First-principles data

- intermetallic Ta3Mo2 (R-3m): PBEsol+DMFT largest lasting moment of a d shell in the paramagnet 0.040 μB, largest instantaneous moment of a d shell 1.712 μB, mass enhancement of the quasiparticles 1.026
- PrRhSi (praseodymium rhodium silicide) (P4/nmm): PBEsol+DMFT largest lasting moment of a d shell in the paramagnet 0.055 μB, largest instantaneous moment of a d shell 1.204 μB, mass enhancement of the quasiparticles 1.024
- P2S6Ti (R3): PBEsol+DMFT largest lasting moment of a d shell in the paramagnet 0.000 μB, largest instantaneous moment of a d shell 1.439 μB
- CuO2SSi (Pmc21): PBEsol+DMFT largest lasting moment of a d shell in the paramagnet 0.055 μB, largest instantaneous moment of a d shell 0.402 μB, mass enhancement of the quasiparticles 1.027
- intermetallic InTi3Ag2 (P4/mmm): PBEsol+DMFT largest lasting moment of a d shell in the paramagnet 0.592 μB, largest instantaneous moment of a d shell 1.781 μB, mass enhancement of the quasiparticles 1.518
- LaRhGe3 (lanthanum rhodium germanide) (I4mm): PBEsol+DMFT largest lasting moment of a d shell in the paramagnet 0.024 μB, largest instantaneous moment of a d shell 1.170 μB, mass enhancement of the quasiparticles 1.023
- V6Ge2P (P-62m): PBEsol+DMFT largest lasting moment of a d shell in the paramagnet 0.316 μB, largest instantaneous moment of a d shell 1.892 μB, mass enhancement of the quasiparticles 1.319
- intermetallic TiAl2 (P63/mmc), using the ScAl2 cell parameters: PBEsol+DMFT largest lasting moment of a d shell in the paramagnet 0.203 μB, largest instantaneous moment of a d shell 1.679 μB, mass enhancement of the quasiparticles 1.245
- Ti3In (Pm-3n): PBEsol+DMFT largest lasting moment of a d shell in the paramagnet 0.254 μB, largest instantaneous moment of a d shell 1.681 μB, mass enhancement of the quasiparticles 1.294
- V2S5 (vanadium pentasulfide) (C2/c): PBEsol+DMFT largest lasting moment of a d shell in the paramagnet 1.955 μB, largest instantaneous moment of a d shell 2.421 μB
- F4N2Nb (P-1): PBEsol+DMFT largest lasting moment of a d shell in the paramagnet 0.974 μB, largest instantaneous moment of a d shell 1.369 μB
- Cr2Se3 (chromium(III) selenide) (R-3c): PBEsol+DMFT largest lasting moment of a d shell in the paramagnet 3.227 μB, largest instantaneous moment of a d shell 3.454 μB
- Pt3Rh (Cmmm): PBEsol+DMFT largest lasting moment of a d shell in the paramagnet 0.256 μB, largest instantaneous moment of a d shell 1.301 μB, mass enhancement of the quasiparticles 1.104
- intermetallic Fe4Pd5 (I4/mmm): PBEsol+DMFT largest lasting moment of a d shell in the paramagnet 2.657 μB, largest instantaneous moment of a d shell 2.852 μB
- HfMoTi2S8 (hafnium molybdenum titanium sulfide) (P3m1): PBEsol+DMFT largest lasting moment of a d shell in the paramagnet 0.207 μB, largest instantaneous moment of a d shell 1.845 μB, mass enhancement of the quasiparticles 1.214
- Sc2TiTe4 (scandium titanium telluride) (Cmmm): PBEsol+DMFT largest lasting moment of a d shell in the paramagnet 1.113 μB, largest instantaneous moment of a d shell 1.808 μB, mass enhancement of the quasiparticles 2.061
- VTa (P4/nmm), on the lattice of VW: PBEsol+DMFT largest lasting moment of a d shell in the paramagnet 0.321 μB, largest instantaneous moment of a d shell 1.870 μB, mass enhancement of the quasiparticles 1.208
- Heusler FeCo2Ge (Fm-3m): PBEsol+DMFT largest lasting moment of a d shell in the paramagnet 2.572 μB, largest instantaneous moment of a d shell 2.760 μB
- Mo8Al3B (molybdenum aluminum boride) (P422): PBEsol+DMFT largest lasting moment of a d shell in the paramagnet 0.100 μB, largest instantaneous moment of a d shell 1.769 μB, mass enhancement of the quasiparticles 1.118
- intermetallic Nb2WMo (C2/m): PBEsol+DMFT largest lasting moment of a d shell in the paramagnet 0.038 μB, largest instantaneous moment of a d shell 1.752 μB, mass enhancement of the quasiparticles 1.069
- VO2 (vanadium dioxide) (P63mc): PBEsol+DMFT largest lasting moment of a d shell in the paramagnet 0.778 μB, largest instantaneous moment of a d shell 1.578 μB, mass enhancement of the quasiparticles 2.212
- Ba2Nb2Se2OF2 (I4/mmm): PBEsol+DMFT largest lasting moment of a d shell in the paramagnet 0.573 μB, largest instantaneous moment of a d shell 1.705 μB, mass enhancement of the quasiparticles 1.576
- Co2Pt8ZnCd (I4/mmm): PBEsol+DMFT largest lasting moment of a d shell in the paramagnet 1.696 μB, largest instantaneous moment of a d shell 1.984 μB, mass enhancement of the quasiparticles 3.092
- intermetallic Co3Pt6NiPd2 (P-1): PBEsol+DMFT largest lasting moment of a d shell in the paramagnet 1.789 μB, largest instantaneous moment of a d shell 1.954 μB
- intermetallic MoW5 (C2/m): PBEsol+DMFT largest lasting moment of a d shell in the paramagnet 0.041 μB, largest instantaneous moment of a d shell 1.712 μB, mass enhancement of the quasiparticles 1.016
- BaMn2Bi2 (I4/mmm), at 1.5 GPa: PBEsol+DMFT largest lasting moment of a d shell in the paramagnet 4.692 μB, largest instantaneous moment of a d shell 4.728 μB
- intermetallic LaRh2Zn3 (P6/mmm): PBEsol+DMFT largest lasting moment of a d shell in the paramagnet 0.042 μB, largest instantaneous moment of a d shell 1.071 μB, mass enhancement of the quasiparticles 1.051
- intermetallic FeIr2Cd3 (P4/mmm), using the FeIr2Al3 cell parameters: PBEsol+DMFT largest lasting moment of a d shell in the paramagnet 1.772 μB, largest instantaneous moment of a d shell 2.188 μB, mass enhancement of the quasiparticles 3.158
- intermetallic TiZr2 (I4/mmm): PBEsol+DMFT largest lasting moment of a d shell in the paramagnet 0.119 μB, largest instantaneous moment of a d shell 1.638 μB, mass enhancement of the quasiparticles 1.046
- B2 MnPd (Pm-3m), +1.8% shear strain between [110] and [001]: PBEsol+DMFT (remark: not the ground state) largest lasting moment of a d shell in the paramagnet 3.976 μB, largest instantaneous moment of a d shell 4.051 μB
- CaCo3ZnAl (P2/m): PBEsol+DMFT largest lasting moment of a d shell in the paramagnet 0.746 μB, largest instantaneous moment of a d shell 1.518 μB, mass enhancement of the quasiparticles 2.534
- ZrVAs (zirconium vanadium arsenide) (I4/mmm): PBEsol+DMFT largest lasting moment of a d shell in the paramagnet 0.211 μB, largest instantaneous moment of a d shell 1.816 μB, mass enhancement of the quasiparticles 1.181